MoF2* + H* → MoF* + HF* over the Mo/Si-terminated (110) face of tetragonal MoSi2 by harmonic transition-state theory on rev-vdW-DF2 (remark: this method missed its lab check on barriers; the saddle is only one stage's, and another may be higher; DFT didn't follow the whole path) => log10 of the forward rate constant in site⁻¹ s⁻¹ at 200 °C and unit coverages -2.3, log10 of the forward rate constant in site⁻¹ s⁻¹ at 300 °C and unit coverages 0.5, log10 of the forward rate constant in site⁻¹ s⁻¹ at 400 °C and unit coverages 2.5, log10 of the reverse rate constant in s⁻¹ at 300 °C, per site at unit coverages 11.3
oxygen vacancy (V_O) in the vicinity of the Si2N2O/Si(001) interface, 0.3 Å deep in the a-Si2N2O layer measured from interface 1, bonded to 2 Si by TASK (remark: one site in one model; shallow levels aren't counted; includes a wider rearrangement of the stack) => q for all E_F within the Si band gap 0.00 e
ZrHfO4 [Pc], (F(O)–Y(Hf)) defect complex, polar orthorhombic phase, Hf and Zr in alternate (001) planes, charge +1, spin 1/2, on the O site with 2 Hf and 1 Zr at a mean 2.11 Å, about C1 symmetry, nucleus: Zr with 7 O at 2.05 to 2.24 Å, 2.17 Å from the atom with the most spin by r2SCAN on HSE06 geometries (remark: a lower, rearranged state exists; the isotropic part is numerically unsure by about 3 MHz; the isotropic part lacks core polarization; in a test radical the isotropic part was over 25% off the all-electron value) => isotropic ⁹¹Zr HFCC 10.8 MHz
2H-AlN, (Li(Al)–Mg(Al)) defect complex, charge -1, spin 1, about Cs symmetry, nucleus: N with 3 Al at 1.90 to 1.91 Å and 1 Li at 2.23 Å, 3.48 Å from the atom with the most spin by r2SCAN on HSE06 geometries => ¹⁴N nuclear quadrupole coupling constant 5.11 MHz, spin density integrated over the atom's Voronoi cell 0.703 electrons